Computed values

| crystal | case | method | remark | result |
|---|---|---|---|---|
| reaction Ru(C2H5)(Cp)* → Ru(C2H5)* + (Cp)* on Ru(0001) | - | rev-vdW-DF2 | this method puts whole depositions too far uphill | reaction energy relative to isolated adsorbed species, without coadsorbate interactions -0.67 eV |
| H₂(a) → 2 H(a) over Mo(321) | - | r2SCAN+rVV10//rev-vdW-DF2 | not checked against measurements | reaction energy relative to isolated adsorbed species, without coadsorbate interactions -1.22 eV |
| amorphous SiO2 with 4.1 OH per nm² | reaction Ru(dmbd)(CO)3 → Ru(dmbd)(CO)2* + CO (Ru(dmbd)(CO)3 = tricarbonyl(2,3-dimethylbutadiene)ruthenium) at a full inhibitor layer of butylphosphonic acid (bound by BuPO3H2 + OH* → PC4H10O3* + H2O; 3.4 per nm²), less one molecule per cell,, 1.45 nm² cell | ωB97M-V//r2SCAN+rVV10 | not checked against measurements; a spectator ligand has slipped on or left its metal; one patch of a glass that a learned potential made; the slab has a lower form | reaction energy from the separated reactants to the separated products 1.54 eV |
| amorphous HfO₂ with 6.7 OH per 100 Å² of surface | reaction O-H* + HfCp2Cl2 → O-Hf(C5H5)2Cl* + HCl (HfCp2Cl2 = dichlorobis(cyclopentadienyl)hafnium) at a full inhibitor layer of bis(dimethylamino)dimethylsilane (bound by SiMe2(NMe2)2 + H* → SiC4H12N* + C2H7N; 1.7 per nm²), 1.19 nm² cell | HSE06-D3(BJ)//r2SCAN+rVV10 | not checked against measurements; one patch of a glass that a learned potential made | reaction energy from the separated reactants to the separated products 1.06 eV |
| *COOH → *CO₂ + *H on theta-CuAl₂(001) (Al-terminated) | - | rev-vdW-DF2 | not checked against measurements | reaction energy relative to isolated adsorbed species, without coadsorbate interactions -0.67 eV |
| hfac* + N₂H₄* → Hhfac* + NH₂NH* on Rh(111) | Hhfac: hexafluoroacetylacetone (enol), hfac: hexafluoroacetylacetonate | optB88-vdW//rev-vdW-DF2 | not checked against measurements | reaction energy relative to isolated adsorbed species, without coadsorbate interactions -0.29 eV |
| reaction of adsorbed Al(C₂H₅)₃ with adsorbed TiBr₄ to give adsorbed Al(C₂H₅)₃Br and adsorbed TiBr₃ on Al-terminated γ-TiAl(110) | - | RPBE//rev-vdW-DF2 | this method puts whole depositions too far uphill; may include the slab's own magnetism | reaction energy relative to isolated adsorbed species, without coadsorbate interactions -0.14 eV |
| Si(100)-2×1:H, with a single H on every dimer atom | reaction Si-H* + HfCl4 → Si-Cl* + HfHCl3, 1.18 nm² cell | HSE06-D3(BJ)//r2SCAN+rVV10 | not checked against measurements | final-state energy with products adsorbed, relative to reactants at infinite separation 0.22 eV; reaction energy from the separated reactants to the separated products 1.09 eV; ΔE_des (gaseous product) 0.87 eV |